In4Te2SeS [Pm]
functional: PBE+D3(BJ)
mean electron mass: 0.08 m_e

TiNiZn3SiO8 [#160]
functional: PBEsol
remark: doubtful
mean electron mass: 3.20 m_e